Simulation summary

Q: What does PBEsol give for the (010) surface of FeSeO (space group P21/c) (10.3 Å film)?
A: The surface formation energy is 1.5 J m⁻².

Q: What does PBEsol give for the (100) surface of Pb2CdS3 (space group Immm) (8.0 Å film)?
A: The surface formation energy is 0.5 J m⁻².

Task: estimate the r²SCAN result for the (101) face of PdCo2Fe3 (space group #123) (10.4 Å thin film).
Answer: surface formation energy 2.4 J m⁻²

Task: estimate the r²SCAN result for the (11-20) surface of Ta10Ge7 (space group P-31m) (7.7 Å film).
Answer: surface formation energy 2.1 J m⁻²

Q: What does r²SCAN give for the (0001) face of WCa3N3 (space group #176) (10.0 Å thin film) (remark: doubtful: the reference from which the result counts may be unsound)?
A: The surface formation energy is 0.7 J m⁻².

Q: What does optPBE-vdW give for the (010) face of Zr4HfCN4 (space group #44) (9.1 Å thin film) (remark: doubtful: it includes the strain energy of another functional's geometry)?
A: The surface formation energy is 1.6 J m⁻².

Q: What does bond-order (force field) give for the (010) surface of Cd5SeTe4 (space group Imm2) (11.3 Å film)?
A: The surface formation energy is 0.6 J m⁻².

Task: estimate the PBEsol result for the (100) face of InBa2O3Br (space group #129) (8.5 Å thin film).
Answer: surface formation energy 0.6 J m⁻²

Q: What does PBEsol give for the (101) face of AlAu4Y5 (space group #123) (7.0 Å thin film)?
A: The surface formation energy is 1.4 J m⁻².

Q: What does vdW-DF2 give for the (0001) face of GaMg2 (space group #194) (21.6 Å thin film)?
A: The surface formation energy is 0.4 J m⁻².

Q: What does HSE06 give for the (110) face of MgHN (space group #40) (3.5 Å thin film)?
A: The surface formation energy is 0.9 J m⁻².

Q: What does r²SCAN give for the (001) face of Al12Si (space group #204) (3.8 Å thin film)?
A: The surface formation energy is 1.0 J m⁻².

Task: estimate the r²SCAN+rVV10 result for the (100) face of PbSe2 (space group #140) (6.4 Å thin film).
Answer: surface formation energy 0.5 J m⁻²

Task: estimate the PBEsol result for the (001) surface of TaRu2 (space group I41/amd) (6.0 Å film).
Answer: surface formation energy 3.0 J m⁻²

Task: estimate the PBEsol result for the (100) face of Zr2Sc6O (space group #12) (17.4 Å thin film).
Answer: surface formation energy 1.5 J m⁻²

Q: What does MACE-MPA-0 (machine-learned potential) give for the (10-11) surface of InSnBr3 (space group R-3) (12.8 Å film)?
A: The surface formation energy is 0.1 J m⁻².

Task: estimate the r²SCAN result for the (100) surface of AgZn2BO4 (space group I-42m) (9.5 Å film).
Answer: surface formation energy 1.5 J m⁻²

Q: What does HSE06 give for the (101) face of SnInHf4 (space group #124) (4.3 Å thin film) (remark: doubtful: it includes the strain energy of another functional's geometry)?
A: The surface formation energy is 1.6 J m⁻².

Task: estimate the HSE06 result for the (100) face of CrInO3 (space group #62) (5.4 Å thin film) (remark: not the ground state).
Answer: surface formation energy 1.6 J m⁻²

Task: estimate the PBEsol result for the (001) face of Co3Nb (space group #59) (9.0 Å thin film).
Answer: surface formation energy 2.7 J m⁻²

Task: estimate the optB88-vdW result for the (001) face of Li2O (space group #136) (18.4 Å thin film) (remark: doubtful: it includes the strain energy of another functional's geometry).
Answer: surface formation energy 1.4 J m⁻²

Q: What does r²SCAN+rVV10 give for the (110) surface of Mn2Ta2O7 (space group C2/m) (10.5 Å film) (remark: not the ground state; doubtful: it includes the strain energy of another functional's geometry)?
A: The surface formation energy is 0.9 J m⁻².

Task: estimate the MACE-MPA-0 (machine-learned potential) result for the (010) surface of Mo2N3 (space group Cm) (4.3 Å film).
Answer: surface formation energy 1.7 J m⁻²

Q: What does LDA give for the (100) face of ordered Hg0.4Zn0.6Te (space group #119) (6.6 Å thin film) (remark: doubtful: it includes the strain energy of another functional's geometry)?
A: The surface formation energy is 0.4 J m⁻².